Computed values

V6CN3 (R3) by DFT (r2SCAN) => B_0 294 GPa
CaBi2RuO6 (C2) by DFT (r2SCAN) => B_0 59 GPa